Task: estimate the r2SCAN result for Sr₆Au₂P (#58).
Answer: field gradient Vzz (P) -0.35 ×10²¹ V/m² and field gradient's asymmetry (P) 0.64

Q: What does r2SCAN+rVV10 give for MgHg4S5 (I-4m2)?
A: The elastic constant (C11) is 87.0 GPa, the elastic constant (C12) is 42.5 GPa, the elastic constant (C13) is 56.3 GPa, the elastic constant (C33) is 69.5 GPa, the elastic constant (C44) is 21.7 GPa and the elastic constant (C66) is 8.0 GPa.

Task: estimate the r2SCAN+U result for AgCuF3 (P21/c).
Answer: electrons per atom (filled shells, Ag 4d) 9.9, band centre from the valence band top (filled shells, Ag 4d) -1.08 eV, electrons per atom (filled shells, Cu 3d) 9.1, band centre from the valence band top (filled shells, Cu 3d) -3.79 eV, electrons per atom (filled shells, F 2p) 5.7 and band centre from the valence band top (filled shells, F 2p) -4.14 eV

Q: What does r2SCAN give for GdHPo (#187)?
A: The mean Bader basin volume (Gd) is 17.7 Å³, the mean Bader basin volume (H) is 9.0 Å³ and the mean Bader basin volume (Po) is 37.4 Å³.

Task: estimate the r2SCAN+rVV10 result for Rb₂PuZrSe₄ (#10).
Answer: field gradient Vzz (Zr) -2.34 ×10²¹ V/m², field gradient's asymmetry (Zr) 0.48, quadrupole coupling size (Zr) 9.97 MHz and highest NQR line (Zr) 2.87 MHz

Q: What does r2SCAN give for MgTi₅S₁₀ (#2)?
A: The elastic constant (C44) is 36.5 GPa, the elastic constant (C55) is 48.2 GPa, the elastic constant (C66) is 29.4 GPa, the elastic constant (C14) is 6.5 GPa, the elastic constant (C15) is -1.5 GPa and the elastic constant (C16) is 1.9 GPa.

Q: What does r2SCAN give for GaZrF₅ (#14)?
A: The gap slope with pressure is -129 meV/GPa, the calculated gap slope with log volume is 4.09 eV, the calculated least direct gap slope with log volume is 3.82 eV and the hydrostatic bulk modulus is 31.8 GPa.

Task: estimate the r2SCAN result for Y₃Sc₂Mg₃ (#71).
Answer: plasma frequency 2.01 eV, rms Fermi velocity 1.93 ×10⁵ m/s, resistivity times mean free path 26.1 ×10⁻¹⁶ Ω m², lowest plasma frequency 1.65 eV, highest plasma frequency 2.28 eV and resistivity times mean free path along best axis 21.6 ×10⁻¹⁶ Ω m²